Calculations on the reaction Ru(tmm)(CO)3 → Ru(tmm)(CO)2* + CO (Ru(tmm)(CO)3 = tricarbonyl(trimethylenemethane)ruthenium) at a full inhibitor layer of (dimethylamino)dimethyl(3,3,3-trifluoropropyl)silane (bound by SiMe2(C2H4CF3)(NMe2) + H* → SiC5H10F3* + C2H7N; 0.7 per nm²) on methylated a-SiO2 slab modeling SiOCH, bearing 2.8 Si-CH3 groups and 1.4 OH groups per nm² (1.45 nm² cell, gas at 10 Pa) with transition-state theory on r2SCAN+rVV10 (remark: not checked against measurements; one patch of a glass that a learned potential made; the slab may have a lower form; with estimated vibrations) yield a log10 of the net rate per site in s⁻¹ at 150 °C, for this reaction in the absence of competing ones of -17.5, a log10 of the net rate per site in s⁻¹ at 250 °C, for this reaction in the absence of competing ones of -14.3 and a log10 of the net rate per site in s⁻¹ at 350 °C, for this reaction in the absence of competing ones of -12.1.
With transition-state theory on r2SCAN+rVV10, we obtain for the reaction MoCl5 → MoCl4* + Cl* at a full inhibitor layer of bis(dimethylamino)dimethylsilane (bound by SiMe2(NMe2)2 → SiC4H12N* + C2H6N*; 1.1 per nm²), less one molecule per cell, on TiN(100) (clean surface) (1.78 nm² cell, gas at 10 Pa) (remark: not checked against measurements; the product can fall back, so it assumes a further step that takes 1 s; with estimated vibrations) a log10 of the net rate per site in s⁻¹ at 250 °C, for this reaction in the absence of competing ones of 2.0, a log10 of the net rate per site in s⁻¹ at 400 °C, for this reaction in the absence of competing ones of 1.7 and a log10 of the net rate per site in s⁻¹ at 550 °C, for this reaction in the absence of competing ones of 1.5.
With transition-state theory on r2SCAN+rVV10, we obtain for the reaction Ru(tmm)(CO)3 → Ru(tmm)(CO)2* + CO* (Ru(tmm)(CO)3 = tricarbonyl(trimethylenemethane)ruthenium) at a full inhibitor layer of butanal (bound by butanal → C4H7O* + ½ H2; 4.0 per nm²), less one molecule per cell, on bare tungsten(110) (1.48 nm² cell, gas at 10 Pa) (remark: not checked against measurements; from a constrained structure, not a true saddle; the inhibitors move aside, over an unknown barrier; the rate leaves out the wait in a deeper state, so may be far too fast; the top may be a constrained point on the way into the layer; with estimated vibrations) a log10 of the net rate per site in s⁻¹ at 150 °C, for this reaction in the absence of competing ones of -1.6, a log10 of the net rate per site in s⁻¹ at 250 °C, for this reaction in the absence of competing ones of -2.0 and a log10 of the net rate per site in s⁻¹ at 350 °C, for this reaction in the absence of competing ones of -2.2.
With transition-state theory on r2SCAN+rVV10, we obtain for the reaction Ru(tmm)(CO)3 → Ru(tmm)(CO)2* + CO (Ru(tmm)(CO)3 = tricarbonyl(trimethylenemethane)ruthenium) at a full inhibitor layer of butanethiol (bound by BuSH + OH* → C4H9S* + H2O; 3.3 per nm²) on amorphous HfO2 with 6.7 OH/nm² (1.19 nm² cell, gas at 10 Pa) (remark: not checked against measurements; a structure isn't fully relaxed; from a constrained structure, not a true saddle; one patch of a glass that a learned potential made; the final products' energy is unknown; with estimated vibrations) a log10 of the net rate per site in s⁻¹ at 150 °C, for this reaction in the absence of competing ones of -38.5, a log10 of the net rate per site in s⁻¹ at 250 °C, for this reaction in the absence of competing ones of -31.3 and a log10 of the net rate per site in s⁻¹ at 350 °C, for this reaction in the absence of competing ones of -26.3.